compound & symmetry & case & method & remark & result \\
\hline
4H-silicon carbide & No. 186 & vacancy–P complex (V_Si–P_Si), 4H polytype, charge -1, spin 1, on the hexagonal site of Si and the quasi-cubic site of Si, about Cs symmetry, nucleus: C with 3 Si at 1.82 Å, 3.32 Å from the atom with the most spin & DD-PBE0 on HSE06 geometries & - & ¹³C isotropic hyperfine parameter a_iso 57.5 MHz; dipolar ¹³C hyperfine coupling constant T (A∥ = a_iso + 2T) 18.9 MHz; Voronoi spin population of the atom 0.433 electrons \\
Ru(0001) slab with an ordered (2×2) overlayer of O adatoms in threefold hcp positions (¼ monolayer) & - & C atom (in C9H9O3Ru; bonded to O and Ru) of the adsorbed product of the step Ru(dmbd)(CO)3 → C9H9O3Ru* + H* (Ru(dmbd)(CO)3 dissociates at a C-H bond of one of the diene's methyls; dmbd = 2,3-dimethylbutadiene), adsorbed at a surface density of 0.99 × 10¹⁴ per cm² & r2SCAN on r2SCAN+rVV10 geometries & the product may have lower forms & ground-state q_Bader(C) 1.07 e; final-state Bader charge of C, including the core-hole charge 0.41 e; adsorbate's uptake of Bader electrons in response to core ionisation (overstates the charge transfer) 0.95 \\
oxygen transfer to the surface (MoO₂Cl₂* → MoOCl₂* + O*) on tetragonal MoSi₂(112) with Si termination and an initial Si adatom density of 16.9 nm⁻² & - & lateral cell area: 1.24 nm² & r2SCAN+rVV10//rev-vdW-DF2 & the same calculation in rev-vdW-DF2 missed its lab check on clean surfaces' barriers; the surface itself rearranges; the layer rearranges into a lower form than its reference; the layer has a lower arrangement that the search missed; the saddle has no imaginary mode on a rigid slab; counts from the reactant's rearranged layer; the top may be too high, as its layer is in a higher form than the reactant's; the saddle is mainly another motion than the bond's breaking; further bonds break past the saddle & activation energy from the adsorbed reactant 0.07 eV \\
non-crystalline Si₃N₄ with 4.3 surface NH₂ and 4.3 surface NH per square nanometer & - & reaction Mo(CO)6 → Mo(CO)5* + CO at a full inhibitor layer of benzotriazole (bound by benzotriazole + NH2* → C6H4N3* + NH3; 3.4 per nm²), slab cell with a surface area of 1.16 nm² & r2SCAN+rVV10 & not checked against measurements; a higher saddle may lie on the way; from a constrained structure, not a true saddle; its edge-sharing tetrahedra may be unusually reactive; one patch of a glass that a learned potential made; the constraint may raise the top; the slab has a lower form & ΔE_TS (vs. separated reactants) 2.63 eV; barrier height measured from the adsorbed state 3.27 eV; ΔE‡ shift of the TS level by the inhibitor (inhibited − uninhibited, best site on each) 2.09 eV \\
Si_2O≡Si dangling bond near the Si(001)/SiO₂ interface & - & 1.2 Å into the Si from interface 1, total charge 0, reaction: Si-H + H2O → Si-OH + H2 & RPBE & one path at one site in one model; not checked against measurements & E(initial) w.r.t. isolated passivated site (q = 0) + gas-phase H₂O -0.12 eV; energy of the activated complex (ref. charge-neutral passivated site alone and free H₂O) 1.38 eV \\
rutile TiO₂ & - & (101) film at -0.5% biaxial strain, space group P21/c, the ideal rutile cell's axes & DFT (LDA) & not checked against measurements & unit-cell edge length a 4.541 Å; unit cell parameter b 4.529 Å; c-axis lattice constant 2.923 Å; V/Z 30.05 Å³; largest deviation of α, β or γ from 90° 0.5 degrees \\
reaction [Si(C₂HO₄)(OH)₃(H₂O)] + C₂H₂O₄ ⇌ [Si(C₂O₄)₂(H₂O)₂] + 2 H₂O in aqueous solution & - & ligand, in any protonation state: oxalate & r2SCAN-D4/SMD//B3LYP-D4 with 12 explicit outer waters & not checked against measurements, and ωB97M-V/SMD's mean absolute error on binding constants is 1.8 log units & log K value for the reaction at 25 °C 7.9 \\
ZrO₂ (polar orthorhombic, Pca2_1) co-doped with Y on 12.5% and Ti on 6.25% of cation sites, with charge-compensating vacancies on 3.12% of the O sublattice & - & zero stress, one Zr₂₆Y₄Ti₂O₆₂ SQS supercell, best unconstrained minimum-energy path found for switching 32 f.u. & HSE06 on r2SCAN+rVV10 geometries & not checked against measurements; the polar phase is strongly distorted & ferroelectric switching barrier 54.2 meV per formula unit \\